Simulation summary

formula  case  theory  normal stress σ$_{n}$ (ε = 0%) [GPa]  normal stress σ$_{n}$ (ε = 3%) [GPa]  normal stress σ$_{n}$ (ε = 6%) [GPa]  normal stress σ$_{n}$ (ε = 9%) [GPa]  normal stress σ$_{n}$ (ε = 12%) [GPa]  normal stress σ$_{n}$ (ε = 15%) [GPa]
a perfect crystal of fcc Cu  pulled normal to (320) at 0 K with the lateral lattice held and no shear, in its smallest cell, which allows no slip, tension positive  RPBE  0.0  4.7  8.3  11.1  12.9  14.1